When the etch step (*Si)2(*SiH)Si(OH) + H2O(g) + H2O(g) → (*Si)(*SiH)Si(OH)2 + *SiH + H2O(g) (H2O breaking the Si-Si back bond, with a second H2O as the proton's relay) on Si(100)-(2×1), with one H on each dimer atom (1.18 nm² cell) is calculated with HSE06-D3(BJ)//r2SCAN+rVV10 (remark: r2SCAN+rVV10 missed its lab check on barriers), the activation barrier (from the adsorbed state) is 1.76 eV, the transition-state energy (relative to the separated reactants) is 0.87 eV and the reverse barrier (from the adsorbed products) is 1.45 eV.
We ran rev-vdW-DF2//r2SCAN+rVV10 on the ligand transfer F* + HCOOH → HCOO* + HF, which hands HCOO to a top Hf atom (originally bonded to 5 F and 1 O) on amorphous HfO2 with 6.7 F/nm² (1.19 nm² surface cell) (remark: r2SCAN+rVV10 missed its lab check on barriers; a lower path may exist; one patch of a glass that a learned potential made; the barrier may be largely the molecule's release from another site; the surface is metastable, as it has a lower form) and found that its activation barrier (from the adsorbed state) is 1.09 eV, its transition-state energy (relative to the separated reactants) is -0.20 eV, its reverse barrier (from the adsorbed products) is 0.41 eV and its overall barrier (largest rise from any state to a later one, desorption included) is 1.24 eV.